DFT results

AlMe2(OiPr) adsorbed on a free monolayer of MoS2, with one top S in 16 missing, undissociated, 0.72 molecules/nm² by r2SCAN+rVV10 (remark: not checked against measurements; counts from the monomer, though the vapour can be largely dimers) => electronic adsorption energy ΔE_ads, exothermic negative -0.77 eV
free-standing α-Al2O3(0001) slab (corundum, R-3c) with 8 cation layers, pristine surface, indexed using lattice parameters 4.8, 4.8 and 13.0 Å by r2SCAN+rVV10 (remark: not checked against measurements; the k-mesh can miss a band edge) => mean ionization potential (IP) of the top and bottom surfaces 6.66 eV, mean of the top- and bottom-surface EAs 1.24 eV, computed band-gap energy (counting any surface states) 5.42 eV
Ru atom inserted into amorphous SiOCN containing 11% H, charge state +2, E_F at midgap, averaged over the lowest-energy site of each cell by DD-PBE0 on r2SCAN geometries (remark: not checked against measurements; the glass is a bond-switching model) => formation energy with μ_Ru set to the energy of an isolated Ru atom -0.09 eV
the gas-phase dissociation InHF⁺ → InF + H⁺ by ωB97M-V//ωB97X-D3(BJ) (remark: not checked against measurements) => dissociation energy at 0 K 6.51 eV